Pb4CdTe5 in C2/m, (100) surface, 3.9 Å film by vdW-DF (remark: doubtful: it includes the strain energy of another functional's geometry) → surface energy 0.38 J/m2